Computed values

At the r2SCAN+D3(BJ) level, zincblende zinc telluride (-1% biaxial strain parallel to (110)) shows an E(ε) − E(0) of 1.854 meV per atom and a mean biaxial stress (tension positive) of -1.051 GPa.
According to PET-OMat-S (machine-learned potential), M'-yttrium orthotantalate in P2/c (-1.2% biaxial strain parallel to (001)) has an E(ε) − E(0) of 2.612 meV per atom and a mean biaxial stress (tension positive) of -2.870 GPa.
At the SevenNet-0 (machine-learned potential) level, monoclinic BT2 in C2/m (+1.5% biaxial strain parallel to (001)) shows an E(ε) − E(0) of 3.857 meV per atom and a mean biaxial stress (tension positive) of 3.113 GPa.
At the PBE+D3(BJ) level, rhombohedral CuInI$_{4}$ in R-3m (ε$_{biax}$ = +3% in the (0001) plane, all other strains zero) shows an E(ε) − E(0) of 10.94 meV per atom and a mean biaxial stress (tension positive) of 1.652 GPa.
According to PET-OMat-S+D3(BJ) (machine-learned potential), beta-trisilicon tetranitride (+2% biaxial strain parallel to (0001)) has an E(ε) − E(0) of 13.91 meV per atom and a mean biaxial stress (tension positive) of 10.41 GPa.
At the PET-OMAD-S (machine-learned potential) level, In5Al3P7As in Cm (+3% biaxial strain in the (001) plane) shows an E(ε) − E(0) of 11.84 meV per atom and a mean biaxial stress (tension positive) of 2.571 GPa.
According to PET-OMat-S (machine-learned potential), CuAu-ordered GaInP$_{2}$ (+1.6% biaxial strain parallel to (001)) has an E(ε) − E(0) of 3.677 meV per atom and a mean biaxial stress (tension positive) of 1.534 GPa.
At the EAM (force field) level, trigonal CoAg$_{2}$Al$_{3}$ in P3m1 (-3% [1-100] uniaxial strain) (remark: doubtful: it relaxed to a cell whose proportions differ from the given one's by over 8%) shows an E(ε) − E(0) of 5.459 meV per atom and a uniaxial stress (+ tensile, − compressive) of -3.642 GPa.